Relaxed structures from a DFT study of amorphous Ti60Al15O25; melt-quenched

They can include metastable forms, forms that only their symmetry keeps from distorting, and reference structures, such as a clean host or a free molecule. Many lattices were held, and may come from another functional. Learned potentials proposed many of the starting structures, and made any amorphous part.

A cell of the glass (21 Al, 35 O and 84 Ti atoms), relaxed in PBEsol with its volume free:
140
Lattice="12.444 0 0 0 12.444 0 0 0 12.444" pbc="T T T"
Al 8.104 7.278 0.32
Ti 9.002 10.186 0.258
Al 4.371 4.422 0.352
Ti 5.288 7.012 0.351
Ti 3.607 12.231 0.431
Ti 5.843 1.561 0.544
O 11.141 6.157 0.615
Ti 9.625 3.209 0.689
Ti 2.332 2.454 0.76
Ti 7.096 4.655 0.901
O 1.494 6.495 0.853
O 5.598 12.006 1.052
O 9.705 11.864 1.176
Al 6.575 9.18 1.302
Al 0.83 0.267 1.508
O 3.981 1.507 1.526
Ti 2.866 7.963 1.48
Al 12.059 9.431 1.487
Ti 7.453 11.768 1.819
Ti 2.236 5.054 1.948
Ti 10.553 1.068 2.088
Ti 9.714 5.775 2.062
Ti 0.016 6.886 2.184
O 8.495 4.017 2.258
Al 12.156 4.146 2.339
Ti 7.627 2.116 2.435
Ti 9.591 8.585 2.438
Ti 4.652 10.742 2.423
Ti 1.806 10.309 2.624
Ti 4.847 2.989 2.669
Ti 4.759 5.811 2.77
Al 7.245 6.962 2.752
Ti 10.397 10.976 2.895
O 3.326 9.22 3.081
Ti 3.06 0.676 3.15
Ti 5.047 8.297 3.462
Ti 9.831 3.343 3.637
O 11.152 1.915 3.726
Ti 0.666 2.05 3.72
O 2.935 5.545 3.746
Ti 7.17 4.376 3.877
Ti 7.382 9.766 3.896
Ti 2.403 7.569 3.992
O 5.149 4.345 4.137
O 4.3 11.798 4.12
Al 8.455 12.443 4.074
O 4.363 1.904 4.228
O 0.49 6.93 4.299
Ti 0.552 11.767 4.319
Ti 5.91 0.649 4.406
Ti 11.998 8.873 4.351
Ti 11.176 5.91 4.509
Ti 1.234 4.928 4.57
O 1.876 0.931 4.796
Al 9.102 7.536 4.773
O 11.224 10.899 4.798
Ti 10.715 0.684 5.2
O 5.924 8.696 5.219
Ti 5.3 10.654 5.388
Ti 8.161 2.267 5.538
Ti 4.022 5.494 5.453
Ti 9.465 10.188 5.512
Al 11.701 3.411 5.626
Ti 6.664 6.793 5.637
Ti 5.3 2.995 5.658
Ti 3.038 12.046 5.807
Ti 9.002 4.889 5.887
Ti 4.118 8.118 6.2
O 3.593 10.107 6.213
O 6.478 1.445 6.339
O 2.237 5.146 6.322
O 1.134 11.549 6.265
O 0.04 8.732 6.364
Ti 0.637 1.089 6.494
Ti 1.153 6.947 6.521
Ti 7.508 12.071 6.495
Ti 1.781 9.67 6.748
Ti 10.794 7.855 6.837
Ti 7.132 9.217 6.766
Ti 11.786 10.654 6.804
O 7.71 5.69 7.125
O 8.653 3.28 7.178
O 6.035 10.913 7.316
Al 11.328 5.311 7.413
Ti 1.17 3.92 7.466
Ti 5.222 0.385 7.588
Ti 10.429 2.491 7.667
Ti 5.925 5.008 7.714
Al 9.785 12.311 7.75
Ti 6.941 2.601 8.089
Ti 3.205 5.555 8.059
Ti 8.122 7.3 8.147
Al 3.929 2.923 8.155
Al 9.609 9.649 8.233
Ti 4.49 10.03 8.26
Ti 5.303 7.401 8.402
O 0.542 10.408 8.392
Al 2.572 0.569 8.512
Ti 8.836 4.65 8.709
Ti 2.499 8.268 8.947
Ti 7.184 10.662 9.05
Al 0.466 2.087 9.238
Ti 12.128 12.08 9.213
Ti 0.767 6.154 9.291
O 6.979 4.252 9.444
Ti 10.564 6.89 9.499
Ti 7.447 0.652 9.567
O 4.345 8.476 9.78
Ti 11.316 4.068 9.875
Ti 12.215 9.492 9.945
Al 10.142 1.535 10.23
Al 4.268 11.789 10.2
Ti 5.114 4.189 10.29
Al 9.606 11.369 10.255
Ti 2.218 3.867 10.414
Ti 7.104 6.053 10.516
Ti 3.629 6.409 10.5
Al 8.784 8.44 10.52
O 12.118 7.576 10.565
O 1.784 9.233 10.564
Al 3.998 1.828 10.749
Ti 6.125 8.642 10.722
O 0.395 11.31 10.892
Ti 7.644 2.994 10.957
O 1.699 5.689 10.998
O 7.648 9.936 10.98
Ti 1.57 0.505 11.231
O 7.009 1.05 11.446
Ti 3.746 9.519 11.48
Ti 9.739 5.443 11.629
Ti 1.385 7.609 11.651
Ti 6.465 11.39 11.751
O 11.074 3.895 11.892
O 3.48 7.577 12.098
Ti 12.127 2.176 12.176
Ti 10.832 7.936 12.222
Ti 11.34 11.809 12.191
Ti 0.24 5.12 12.257
Ti 1.449 10.372 12.27
Ti 8.744 0.717 12.362

A cell of the glass (21 Al, 35 O and 84 Ti atoms), relaxed in PBEsol with its volume free:
140
Lattice="12.4211 0 0 0 12.4211 0 0 0 12.4211" pbc="T T T"
O 4.698 8.395 0.006
Ti 11.765 9.442 0.035
Ti 0.893 5.559 0.095
O 11.444 1.13 0.407
Al 8.965 9.688 0.384
O 1.751 12.348 0.405
Ti 2.723 7.874 0.496
O 11.382 4.967 0.57
Ti 7.771 12.071 0.555
Ti 6.335 4.99 0.833
Ti 10.551 11.766 0.78
Al 1.835 3.172 0.899
Ti 3.658 5.197 0.955
Ti 9.334 4.634 1.087
Ti 4.358 10.139 1.159
Ti 6.785 2.477 1.431
Ti 1.627 10.524 1.441
Ti 3.377 0.385 1.491
O 4.966 1.652 1.566
Ti 5.582 7.446 1.622
Ti 8.545 7.421 1.568
Ti 0.567 0.889 1.69
Ti 10.343 1.73 2.044
Al 0.406 7.654 1.972
Ti 11.966 4.088 2.31
O 7.56 4.166 2.26
O 4.78 11.656 2.3
Ti 7.009 9.767 2.391
O 7.358 11.738 2.393
Ti 10.484 9.255 2.493
Ti 3.807 2.984 2.611
O 10.029 3.602 2.768
O 5.002 9.133 2.814
Ti 2.011 5.109 2.911
O 7.2 7.788 2.981
Ti 9.205 11.727 3.024
Ti 5.899 0.693 3.14
Al 10.588 6.685 3.245
Ti 3.077 8.295 3.191
Ti 11.894 11.316 3.291
Ti 7.359 5.771 3.489
O 2.732 10.271 3.478
Al 4.528 5.664 3.581
O 9.329 1.196 3.68
Ti 8.329 2.92 3.745
Ti 1.295 2.44 3.784
Ti 1.842 12.003 4.125
Ti 4.521 11.004 4.196
O 11.92 2.965 4.286
Al 5.567 3.162 4.459
Ti 5.685 8.167 4.45
Ti 10.529 4.327 4.629
Ti 8.595 8.132 4.594
Ti 0.685 6.229 4.699
O 1.721 7.922 4.726
Ti 12.139 8.78 4.743
O 6.456 11.947 4.677
Ti 11.12 1.096 4.828
O 0.65 10.515 4.76
Al 3.594 1.404 4.94
Ti 8.219 0.472 5.26
O 7.022 6.871 5.268
Al 10.035 10.6 5.252
Ti 7.293 10.344 5.417
Ti 2.357 9.671 5.519
Ti 3.003 4.159 5.576
O 11.833 5.197 5.912
Ti 5.827 5.352 5.971
Ti 10.715 6.818 6.039
Ti 3.285 6.971 5.972
Al 8.527 4.877 6.142
Al 7.166 2.593 6.249
Ti 0.228 3.442 6.162
Ti 5.621 0.281 6.271
O 9.832 0.609 6.304
Al 0.988 1.008 6.432
Al 4.942 9.844 6.547
O 9.038 7.58 6.652
Ti 0.224 10.869 6.711
Ti 9.713 2.429 6.869
Ti 7.069 8.033 6.962
Ti 3.245 12.067 7.092
O 4.961 6.615 7.231
O 2.634 8.509 7.197
Ti 0.569 8.282 7.366
Ti 10.142 9.112 7.414
Al 1.316 5.623 7.506
Ti 10.846 4.74 7.645
Al 5.167 3.205 7.769
Ti 10.508 12.103 7.869
O 4.916 0.262 8.149
Ti 2.216 2.896 8.078
Ti 7.938 10.66 8.07
Ti 3.741 5.259 8.297
Ti 6.897 0.939 8.424
Ti 7.893 3.705 8.434
Ti 8.986 6.643 8.544
Ti 4.202 7.955 8.479
Ti 2.451 10.035 8.539
O 9.926 3.243 8.735
Ti 6.268 5.956 8.687
O 8.619 12.362 8.795
Al 1.132 0.04 8.902
Ti 11.764 2.232 8.883
Ti 5.322 10.877 8.928
O 9.91 10.333 9.006
Ti 11.559 7.218 9.354
O 10.726 5.447 9.478
Ti 4.246 1.335 9.637
Ti 9.236 1.616 9.611
Al 6.616 8.463 9.592
Ti 11.905 10.129 9.574
O 7.938 5.34 9.705
Ti 0.31 4.588 9.804
Ti 2.024 7.061 10.133
Ti 9.244 8.76 10.192
Ti 9.498 4.261 10.582
Ti 9.283 11.489 10.609
Al 1.609 2.164 10.666
Ti 6.406 4.101 10.668
Ti 3.127 4.398 10.666
O 0.17 6.34 10.849
O 11.095 8.455 10.841
Ti 4.061 9.428 10.771
Al 6.767 1.508 11.064
Ti 2.766 11.929 11.111
Ti 4.898 6.701 11.18
Al 1.591 9.562 11.17
O 11.146 11.095 11.306
Ti 7.847 6.572 11.379
Ti 0.142 0.013 11.546
Al 5.356 11.823 11.548
O 2.835 6.172 11.75
O 4.842 4.569 11.828
O 7.956 4.555 11.993
Ti 6.55 9.314 12.025
Ti 11.698 3.031 12.115
Al 9.115 1.858 12.18
Ti 10.759 6.816 12.218
Ti 4.453 2.575 12.279

A cell of the glass (21 Al, 35 O and 84 Ti atoms), relaxed in PBEsol with its volume free:
140
Lattice="12.4777 0 0 0 12.4777 0 0 0 12.4777" pbc="T T T"
O 8.128 7.5 0.012
Al 7.733 10.904 0.01
O 3.6 0.451 0.446
O 0.75 4.407 0.391
Ti 4.502 6.703 0.482
Ti 4.314 2.261 0.696
Ti 12.259 1.047 0.818
Ti 10.52 11.471 0.77
O 8.157 4.622 0.859
Ti 9.569 6.198 0.906
Ti 6.727 8.584 1.15
O 10.265 1.047 1.176
Ti 6.842 3.064 1.23
O 6.221 1.085 1.342
Ti 9.751 3.133 1.279
Ti 2.387 5.256 1.427
Ti 12.427 6.016 1.354
Ti 1.889 8.382 1.512
Al 0.647 10.915 1.516
Ti 8.33 0.716 1.713
O 3.316 3.52 1.734
Ti 0.405 3.199 1.932
O 1.596 1.564 2.016
Ti 11.397 8.689 2.108
Al 4.29 9.702 2.093
Ti 6.166 11.605 2.079
O 4.03 6.028 2.234
Ti 3.012 12.331 2.235
Ti 8.8 10.282 2.41
O 1.543 6.739 2.471
O 10.891 6.656 2.477
Ti 4.894 4.343 2.689
Ti 7.735 5.131 2.82
O 7.798 8.594 2.788
O 6.627 3.414 3.239
Ti 10.709 4.5 3.171
Ti 10.671 1.398 3.329
Ti 5.698 1.535 3.279
Ti 4.915 7.325 3.325
Al 11.181 11.218 3.405
Ti 0.687 0.625 3.504
Ti 2.87 2.488 3.458
Ti 9.286 7.557 3.457
Al 1.164 4.75 3.922
Ti 6.57 9.607 3.904
Ti 8.404 2.641 3.957
Ti 1.734 10.333 4.05
O 8.046 6.362 4.335
Ti 1.682 7.44 4.326
Ti 7.592 12.235 4.323
Ti 11.602 6.599 4.394
Ti 4.778 11.503 4.381
O 3.515 7.002 4.623
O 10.348 3.137 4.663
O 5.862 8.026 4.94
Al 11.555 9.195 4.895
O 1.536 1.78 5.04
Ti 12.367 2.823 5.053
Ti 6.126 3.666 5.208
Ti 2.615 0.113 5.381
Ti 9.21 5.054 5.351
Ti 6.54 6.219 5.528
Al 8.995 10.052 5.476
Ti 3.658 5.28 5.559
O 1.975 8.95 5.591
Ti 12.146 12.036 5.812
O 8.176 3.279 5.902
Ti 3.979 8.453 5.931
Ti 4.872 1.406 6.003
O 10.932 5.948 6.067
Al 9.516 0.011 6.414
Ti 0.548 5.349 6.445
Ti 2.565 2.959 6.486
Ti 6.716 8.897 6.546
Ti 10.088 2.581 6.682
Ti 10.216 7.755 6.678
Ti 7.232 1.681 6.806
O 11.804 3.706 6.793
O 1.262 12.207 6.822
Ti 0.664 8.071 7.001
Ti 1.955 10.341 7.035
Al 4.475 11.072 7.126
Ti 7.05 11.531 7.094
Ti 8.033 4.181 7.71
Al 5.024 6.571 7.68
Al 11.291 10.213 7.683
Ti 4.994 3.774 7.788
Ti 10.638 5.183 7.818
O 1.577 2.103 7.904
Al 8.021 6.91 7.96
Ti 2.65 5.171 8.294
Ti 8.631 9.574 8.251
Ti 0.315 3.485 8.543
Ti 1.291 0.304 8.659
Ti 2.856 7.937 8.748
Al 11.034 0.53 8.815
Ti 5.326 9.047 8.751
Ti 5.054 0.778 8.853
O 8.116 11.359 8.881
Ti 8.357 0.844 9.03
Ti 0.241 6.312 9.212
Ti 2.867 2.59 9.383
Al 10.203 3.118 9.444
Ti 10.625 8.116 9.371
O 4.803 2.744 9.515
Al 0.856 9.549 9.499
O 3.037 0.562 9.606
Ti 6.694 2.79 9.774
Al 6.909 5.345 9.784
Ti 3.405 11.064 9.778
O 2.125 6.268 9.862
Ti 6.505 11.061 9.967
Al 9.495 5.799 10.205
O 9.147 9.137 10.217
Al 4.987 6.863 10.308
Ti 9.5 11.146 10.41
Ti 7.452 8.154 10.586
Al 0 1.883 10.72
O 8.157 1.958 10.739
O 5.182 12.374 10.658
Ti 1.741 4.5 11.024
Ti 4.633 4.154 11.124
Ti 12.388 11.724 11.112
Ti 2.344 0.782 11.473
O 3.046 2.772 11.523
Ti 8.56 3.78 11.542
Al 11.494 6.814 11.544
Ti 2.247 7.343 11.515
Ti 9.812 1.306 11.618
Ti 4.609 9.009 11.611
O 10.922 10.398 11.581
Ti 6.822 0.818 11.742
Ti 11.431 4.123 11.827
O 5.808 2.58 11.858
Al 2.178 10.211 11.915
O 3.219 5.428 12.048
Ti 9.541 8.915 12.231
Ti 12.309 9.127 12.172
Ti 6.906 5.941 12.342
Ti 4.656 11.398 12.282
